DFT results

[RPBE ΔSCF on r2SCAN+rVV10 geometries] bare Rh(111), surface Rh atom (bonded to 9 Rh, and to Zn of the adsorbate; level with the adsorbate-free surface's top heavy atom; one of 3 alike) beside the adsorbed product of the step ZnEt* → Zn* + Et* (earlier: ZnEt2 dissociates at its bond to Et), coverage 1.01 per nm² (remark: its lab check passed, but had no case like this; the product may have lower forms): EB(Rh 3d5/2) (EF = 0, calibrated to one experimental line) = 306.76 eV, Rh 3d5/2 core-level shift with respect to the substrate line = -0.46 eV